Computed values

r2SCAN+rVV10 gives PtSeO4 in Cmcm (pressurized to 2.5 GPa) an electron effective mass m* of 0.51 m_0.